According to r²SCAN+rVV10, ruthenium aluminide (110) on top of lanthanum oxyorthosilicate (100) (X1 oxyorthosilicate type) (remark: this method failed its lab check) has a W_sep of 1.08 J m⁻², a W_adh (upper limit 2 × metal surface energy) of 1.08 J m⁻² and a θc of 127 deg.

According to r²SCAN+rVV10, C2/m NbSb2(001) on Im-3m Mo(110) has a W_sep of 4.12 J m⁻², a shortest interatomic distance across the interface of 2.59 angstrom and a work function of NbSb2 minus that of Mo of -0.96 eV.

According to r²SCAN+rVV10, barium(110) on top of ditungsten carbide (111) (ζ-Fe2N type) has a W_sep of 2.18 J m⁻², a W_adh (upper limit 2 × metal surface energy) of 0.80 J m⁻², a θc of 0 deg and an interfacial separation of 1.94 angstrom.

According to r²SCAN+rVV10, Fd-3m LaNi2(111) on P63/mmc GaSe(0001) (remark: this method failed a lab check: work of separation) has a W_sep of 1.32 J m⁻².

At the r²SCAN+rVV10 level, Pnma TiSi(001) on Cc Ga2Se3(010) (remark: this method failed a lab check: work of separation) shows a W_sep of 1.13 J m⁻².

At the r²SCAN+rVV10 level, P21/m Y2S3(10-1) on Pm-3m KMgF3(100) shows a W_sep of 0.56 J m⁻², a shortest interatomic distance across the interface of 2.25 angstrom and an interfacial dipole of 0.99 eV.

According to r²SCAN+rVV10, Sr3P2O8(01-12) [R-3m]/TaRuSb(110) [F-43m] has a W_sep of 1.03 J m⁻², a shortest interatomic distance across the interface of 2.03 angstrom and an interfacial dipole of -1.83 eV.

According to r²SCAN+rVV10, hafnium monosilicide (001) [Pnma]/tantalum disilicide (10-11) [P6_422] has a W_sep of 2.71 J m⁻², a shortest interatomic distance across the interface of 2.38 angstrom and a work function of HfSi minus that of TaSi2 of -0.81 eV.

At the r²SCAN+rVV10 level, boron subphosphide (01-12) [R-3m]/vanadium pentoxide (001) [P2_1/m] shows a W_sep of 2.14 J m⁻², a shortest interatomic distance across the interface of 1.36 angstrom and an interfacial dipole of -2.48 eV.

According to r²SCAN+rVV10, ruthenium dioxide (100) [P4_2/mnm]/indium monosulfide (100) [Pnnm] (remark: this method failed a lab check: work of separation) has a W_sep of 0.89 J m⁻².

According to r²SCAN+rVV10, R-3m Ca2PI(10-14) on P4/nmm AgLaOS(102) has a W_sep of 0.74 J m⁻², a shortest interatomic distance across the interface of 2.31 angstrom and an interfacial dipole of -0.15 eV.

At the r²SCAN+rVV10 level, CdZnTe2(100) [P-4m2] [zincblende (110)]/BaPdS2(110) [Cmcm] shows a W_sep of 0.49 J m⁻², a shortest interatomic distance across the interface of 2.60 angstrom and an interfacial dipole of 1.67 eV.